DFT results

With rVV10, we obtain for C10H8Br2I2N2Pd (P-1) (remark: doubtful) an average electron effective mass of 2.80 mₑ. Calculations on BeAg2SnS4 (I-42m) with vdW-DF3-opt2 (remark: doubtful: the gap is so narrow that the bands may be inverted) yield an average electron effective mass of 0.09 mₑ. Calculations on C16H11ClO (P1) with DFT-LDA yield a computed energy gap of 2.1 eV. Calculations on MoPd (Pmma) with WC yield a D(E) averaged from about 0.2 eV below to about 0.2 eV above EF of 0.845 states/eV per atom and a Fermi velocity averaged over the Fermi surface of 3.531 10⁵ m/s.